DFT results

1. Re(0001) with 1.0×10¹⁴ cm⁻² F adsorbed on the terrace, etch step *ReO3 + *F → ReO3F(g) (the Re is an adatom, and takes F from the terrace), surface area of 1.05 nm² per cell: RPBE//r2SCAN+rVV10 (remark: not checked against measurements) activation barrier 0.69 eV, overall barrier (largest rise from any state to a later one, desorption included) 0.75 eV
2. Ru(OH) on Ru(10$\bar{1}$5): rev-vdW-DF2 net Bader charge on the adsorbate -0.39 e, work function change on adsorption (one adsorbate per 1.35 nm²) -0.38 eV, highest harmonic wavenumber of the adsorbate 3638 cm-1
3. beta-Si3N4 (space group P63/m), interstitial C, charge +1, spin 1/2, about C1 symmetry, nucleus: N with 1 C at 1.36 Å and 2 Si at 1.72 Å, 1.36 Å from the atom with the most spin: PBEsol on HSE06 geometries isotropic ¹⁴N hyperfine coupling a -2.54 MHz, axial ¹⁴N hyperfine coupling b (A∥ = a + 2b) 3.73 MHz, quadrupole coupling eQVzz/h of ¹⁴N -3.32 MHz, net spin on the atom (in its Voronoi cell) 0.061 electrons
4. low quartz (SiO$_2$), Y$_{\mathrm{Si}}$ center, charge 0, spin 1/2, about C1 symmetry, nucleus: Y with 6 O at 2.02 to 2.88 Å, part of the defect, 2.59 Å from the atom with the most spin: HSE06 (remark: the isotropic part lacks core polarization) principal ⁸⁹Y hyperfine value (smallest in size) 3.14 MHz, principal ⁸⁹Y hyperfine value (middle in size) 3.21 MHz, principal ⁸⁹Y hyperfine value (largest in size) 3.24 MHz
5. indium zinc oxide (amorphous, 1 In per 5 Zn), Zn atom (bonded to 4 O at 1.89 to 2.01 Å), quenched, defect-free, sample ID 2: r²SCAN (remark: such values missed their lab check; a learned potential made the glass) quadrupole coupling C_Q of ⁶⁷Zn -21.6 MHz, field-gradient asymmetry η 0.25
6. amorphous TiO2, reaction Ti-O + HF → Ti-F + H-O of one molecule with one Ti-O bond, at one 1.88 Å bond picked for a low transition state, with the attacked Ti bonded to 6 O, and the leaving O to 3 Ti at angles of 94° and 131° to the bond: r2SCAN+rVV10 (remark: this method missed its lab check on reaction energies; a learned potential made the glass; other bonds change too; the search is unsure in glasses with a metal; the attacked bond doesn't fully break) free energy of reaction (each gas at 1 bar, 25 °C) 0.03 eV, free energy of reaction (each gas at 1 bar, 400 °C) 0.60 eV, free energy of reaction (each gas at 1 bar, 900 °C) 1.34 eV
7. Ge, Cu$_{\mathrm{Ge}}$ center, total magnetic moment 1 μB for q = 0 and 2 μB for q = -1: HSE06 (remark: the spin is unsure; such values missed their lab check) relaxation energy (charge 0, from the geometry of charge -1) 0.04 eV, Huang Rhys factor (charge 0, from the geometry of charge -1) 4.8, effective phonon energy (charge 0, along the 0/-1 configuration coordinate) 8 meV, relaxation energy (charge -1, from the geometry of charge 0) 0.05 eV, Huang Rhys factor (charge -1, from the geometry of charge 0) 8.5, effective phonon energy (charge -1, along the 0/-1 configuration coordinate) 5 meV
8. wurtzite ZnO (space group P63mc), interstitial Fe: r2SCAN with HSE06 band edges (remark: a lower state may be missing; less sure for a partly filled d or f shell; an unsure finite-size correction; the host's gap may be too narrow) transition level above valence band (+3/+2) 1.07 eV, transition level below conduction band (+3/+2) 1.47 eV
9. gas-phase dissociation EtSH⁺ → CH3CHSH⁺ + H, parent molecule: ethanethiol: ωB97M-V//ωB97X-D3(BJ) (remark: not checked against measurements) dissociation energy at 0 K 1.63 eV
10. 4H-SiC (space group P6$_3$mc, hexagonal), W$_{\mathrm{Si}}$ center, 4H polytype, charge -1, spin 3/2, on the hexagonal site of Si, about C3v symmetry, nucleus: W with 4 C at 2.03 to 2.09 Å, part of the defect and with the most spin: HSE06 (remark: transition-metal guests' couplings missed their lab check; much of the isotropic part may be the PAW potential's error; the PAW potential made test molecules' isotropic parts too large; the orbital term is left out, and may be large; the isotropic part lacks core polarization; in a test radical the isotropic part was over 25% off the all-electron value) principal ¹⁸³W hyperfine value (smallest in size) -35.3 MHz, principal ¹⁸³W hyperfine value (middle in size) -74.0 MHz, principal ¹⁸³W hyperfine value (largest in size) -74.0 MHz
11. the aqueous reaction H3PO4 + SiF3(OAs(OH)2) → SiF3(OP(O)(OH)2) + As(OH)3, undissociated molecules at 1 mol/L in pure water, no explicit solvent: r2SCAN-D4/SMD//B3LYP-D4 (remark: checked against only a few measurements) Gibbs energy of reaction at 25 °C 18.5 kJ/mol
12. neutral Sr atom interacting with a neutral Nb atom in vacuum, state: lowest found, ratio: interaction energy / unscreened nuclear repulsion energy: scalar-relativistic r2SCAN (remark: not checked against measurements) screening function (1.3 Å apart) 0.00328, screening function (1.4 Å apart) 0.00234, screening function (1.5 Å apart) 0.00165, screening function (1.6 Å apart) 0.00114, screening function (1.8 Å apart) 0.000528, screening function (2 Å apart) 0.000214
13. tetragonal BaNi2As2 (space group I4/mmm), r2SCAN structure: r2SCAN + SOC + Boltzmann transport with a constant mean free path (remark: the same calculation in r2SCAN missed its lab check; a component's sign depends on the scattering that is assumed; so anisotropic that a polycrystal's value can lie far from the mean) ordinary weak-field Hall coefficient at 295 K (negative if electron-like) (field along a) -0.946 ×10⁻¹⁰ m³/C, ordinary weak-field Hall coefficient at 295 K (negative if electron-like) (field along c) 0.480 ×10⁻¹⁰ m³/C, ordinary weak-field Hall coefficient at 295 K (negative if electron-like) (averaged over directions) -0.471 ×10⁻¹⁰ m³/C
14. gaseous Al(tBu)Cl2, name: (tert-butyl)dichloroaluminium: binary-encounter-Bethe (BEB) theory on Hartree-Fock orbitals with an ωB97M-V threshold (remark: not checked against measurements) peak total electron-impact ionization cross section 19.1 Å², electron energy at the peak of the ionization cross section 72 eV
15. GaAs, V$_{\mathrm{As}}$ center, total magnetic moment 0 μB for q = +3 and 1 μB for q = +2: r²SCAN (remark: one charge is never the lowest (negative U); one charge would lose its carrier to a band; this method missed its lab check) transition level above valence band (+3/+2) -0.04 eV, transition level below conduction band (+3/+2) 1.00 eV
16. gas-phase dissociative electron attachment e⁻ + SiCl3(StBu) → SiCl2(StBu)⁻ + Cl: PBE0-D3(BJ)//ωB97X-D3(BJ) (remark: not checked against measurements) thermochemical threshold energy at 0 K 2.06 eV